Simulation summary

With r²SCAN, we obtain for CdTe (F-43m) with N on 1.56% of the Te sites (2.3×10²⁰ cm⁻³) (periodic array of neutral dopants, at the undoped r2SCAN+rVV10 lattice, no spin-orbit coupling) (remark: the same calculation in HSE06 missed its lab check) a calculated E_g(doped) − E_g(undoped), taken between host-like band edges of -0.124 eV. Calculations on the (Y_Al + Y_Al) complex in alpha-Al2O3 (charge +2, spin 1, about C1 symmetry, nucleus: O with 2 Al at 1.86 to 1.95 Å and 2 Y at 2.13 to 2.25 Å, 6.0 Å from the atom with the most spin) with HSE06 yield an isotropic part of the ¹⁷O hyperfine tensor of -28.3 MHz, an electron–nuclear dipolar coupling constant T for ¹⁷O (A∥ = A_iso + 2T) of -23.8 MHz, a quadrupolar coupling constant χ of oxygen-17 of -4.65 MHz, an EFG asymmetry (V_xx − V_yy)/V_zz of 0.82, a spin density integrated over the atom's Voronoi cell of 0.284 electrons and a s contribution to the site's PAW-sphere spin magnetisation of 0.009 electrons. Calculations on the etch step (*O)3Si(CF3) + HF(g) + H2O(g) → (*O)3SiF + CHF3(g) + H2O(g) (HF replacing CF3, with H2O as the proton's relay) on α-cristobalite SiO2(101) at a single-silanol coverage of 4.9 groups/nm² (1.63 nm² supercell) with HSE06-D3(BJ)//r²SCAN+rVV10 yield a calculated electronic gap of the starting thin slab model, counting surface states of 7.87 eV, a highest occupied level of the slab relative to the vacuum level before reaction of -9.34 eV, an E_LUMO (slab, before reaction, vs. vacuum) of -1.47 eV, a calculated band gap E_g of the thin slab after reaction (surface states included, any gas-phase product removed) of 7.75 eV, an E_HOMO − E_vac of the slab (after the step, any gaseous product desorbed) of -9.15 eV and a slab LUMO energy vs. vacuum after reaction, with any gas-phase product removed of -1.40 eV. Calculations on HCOOH(ads) → CHOH(ads) + O(ads) on acetylacetonate-covered Rh(211) (1.7 ligands/nm²) (1.78 nm² cell, acac: acetylacetonate) with RPBE//rev-vdW-DF2 (remark: the clean surface's cell may differ in width) yield a transition-state energy relative to that on the clean surface, both referenced to the gas phase of 0.13 eV.